Compound & System & Functional & Remark & F 1s core-level shift (CLS) from the line of F bound to N in gas-phase NF$_3$ [eV] \\
\hline
fluorinated monoclinic HfO2(001), with 7.6 bridging F per nm² & F atom (bonded to Hf of the surface; F-surface Hf 2.01 Å) of reacted NF3 (split into NO (with O from the slab, with no bond to the surface) and 3 × F (on Hf)), coverage 0.95 per nm² & PBEsol ΔSCF on r2SCAN+rVV10 geometries & not checked against measurements; one of several forms of this termination; the surface is metastable, as it has a lower form; other products may be lower & -4.98 \\